First-principles data

compound	space group	system	functional	remark	result
Rh5Co	P-3m1	+1% (0001) biaxial strain	DFT-PBEsol	-	unit-cell parameter a 2.680 Å; c-axis lattice parameter 12.80 Å; crystal density 11.96 g/cm3; average distance from each atom to its closest neighbor 2.609 Å; minimum first-shell distance around Rh 2.551 Å; first-shell Rh bond distance (max.) 2.688 Å
W2Co3PtNi2	Pmm2	+1.5% uniaxial strain along [001]	PET-OMat-S (machine-learned potential)	-	cell volume per atom 12.5 Å^3/atom
In4AlP3Sb2	Imm2	-	DFT-HSE06	-	calculated bandgap energy 0.72 eV
Hg4AgCuAl2	R-3m	-	AM05	doubtful: it includes the strain energy of another functional's geometry	formation energy -0.05 eV per atom
Cd3HgS3Te	P3m1	at 4 gigapascals	DFT-r2SCAN	-	unit-cell parameter a 4.196 Å; c-axis lattice parameter 13.73 Å; crystal density 6.043 g/cm3; average distance from each atom to its closest neighbor 2.538 Å; average of the 4 shortest interatomic distances from the Hg site 2.538 Å
diantimony trisulfide	-	free-standing 2D crystal	HSE06@PBE	doubtful: the cells may differ in a second way, such as a distortion that only some of them made, so their differences needn't come from the stated change	calculated minimum direct energy gap 2.144 eV
AlGaNb2O8	Cm	+1% uniaxial strain along [001]	GLLB-SC	doubtful	CBM effective mass 1.65 m0
YCo2B2	I4/mmm	-	r²SCAN-L	-	density of states within about 0.2 eV of the Fermi energy 0.326 states/eV per atom
Ni6SiGe	P4/mmm	+2% uniaxial strain along [100]	PET-OMat-S (machine-learned potential)	-	strain energy 2.671 meV per atom; σ (uniaxial, tension positive) 3.893 GPa
VMoN2	P-6m2	-	PET-OMat-S (machine-learned potential)	-	cell volume per atom 9.4 Å^3/atom
LiLaPd	P-62m	-	optPBE-vdW	-	cell volume per atom 22.9 Å^3/atom
Ag2PbHfO4	P-6m2	-	DFT-r2SCAN	-	orientationally averaged effective hole mass (harmonic average) 0.630 m0
C4H12CuN2O6	C2/c	-	rVV10	without LO-TO splitting	highest optical phonon frequency at Γ 3379 1/cm
Nb6Mo5Ni	Immm	-	DFT-HSE06	-	calculated bandgap energy 0.00 eV
Nb2TaVGe2	Immm	at the lattice parameters of Zr2TaVGe2	DFT-PBEsol	-	elastic-constant Debye temperature T_D 323.6 K
rhodplumsite (Rh3Pb2S2)	-	-	DFT-PBEsol	-	density of states within about 0.2 eV of the Fermi energy 0.533 states/eV per atom
Fe8Hg	I4/mmm	-	PBEsol+DMFT	-	maximum long-time d-shell magnetic moment in the paramagnetic phase 2.175 μB; instantaneous d-shell moment (maximum over sites) 2.557 μB
FrK2NbO4	I-42m	-	DFT-PBEsol	-	formation energy -2.20 eV per atom
PbCl2F	I4/mmm	-	GLLB-SC	-	calculated minimum direct energy gap 2.433 eV
Lu2RhCuGe4	Amm2	-1% uniaxial strain parallel to [010]	DFT-r2SCAN	-	first-shell Lu bond distance (max.) 3.440 Å; average Poisson strain 0.308 %
Li2PbGeSe4	I-42m	-	DFT-HSE06	-	calculated bandgap energy 2.41 eV
Pb4Rh2Au2CN	I4/mmm	-	DFT-r2SCAN	-	cell volume per atom 20.9 Å^3/atom
NbCrW4CN5	Pm	-	DFT-PBEsol	-	formation energy -0.55 eV per atom
LiZrPtGa	F-43m	-	DFT-r2SCAN	-	strong optical absorption onset E_onset at 10 μm⁻¹ 2.105 eV; reflectance R at λ = 589 nm 51.33 %; refractive index n (λ = 589 nm) 6.017; refractive index n (λ = 193 nm) 1.375; k at 193 nm 2.945